Simulation summary

[r²SCAN] Mn atom replacing Si at the coincident-lattice interface between tetragonal WSi₂(110) and the Si-terminated (111) face of 3C-SiC, substituting on the most open Si site, one solute atom per 0.71 nm², matched at 4:9 surface cells, rotated by 0.2°, SiC strained by -1.7% and -2.5% (remark: not checked against measurements; an idealized interface, with no sites tried inside the SiC): segregation energy from a substitutional site in bulk WSi2 (negative if bound) = -0.93 eV
[r²SCAN] Ag on the W site at the (112)[11̄0] symmetric tilt grain boundary in C11b WSi₂, 1 solute atom per 0.82 nm² (remark: not checked against measurements): segregation energy from a substitutional site in bulk WSi2 (negative if bound) (most stable site) = -1.00 eV